Computed values

We ran DFT-r2SCAN on ordered La2Se2.75S0.25 (Pm) and found that its volume per atom is 28.1 A^3/atom. When Sc2GaAlN4 (P4/mmm) is calculated with DFT-r2SCAN, the volume per atom is 10.3 A^3/atom. When Al4NAs3 (Pmm2) is calculated with HSE03, the volume per atom is 19.0 A^3/atom. We ran PET-OMat-S (machine-learned potential) on ordered Ga0.75Al0.25Sb (P-4m2) and found that its volume per atom is 30.1 A^3/atom.